First-principles data

Within DFT (r2SCAN), vanadium incorporated on the Hf sublattice in rhombohedral Al4Hf2NbC6 (aluminum hafnium niobium carbide) (R-3m) (substitution level 1/8) is found to have an a-axis lattice constant of 3.280 angstrom, a cell parameter along the c axis of 48.37 angstrom, an average distance from the dopant site to its 6 nearest neighbors of 2.277 angstrom and a relative change in volume per atom of -1.003 %.

Within hybrid DFT (HSE06), Pt7Cu2 (P-31m) is found to have an average DOS within approximately ±0.4 eV of the Fermi level of 0.661 states/eV per atom.

Within r2SCAN+D3(BJ)-ATM, the (100) facet of tetragonal Rb4IrO4 (rubidium iridium oxide) (I4/m) (8.2 Å thick film) (remark: not the ground state) is found to have a magnetization M of 0.3 μB per atom.

Within DFT-PBEsol, the (010) facet of orthorhombic PuCoC2 (plutonium cobalt carbide) (Amm2) (9.0 Å thick film) (remark: doubtful) is found to have a magnetization M of 1.2 μB per atom.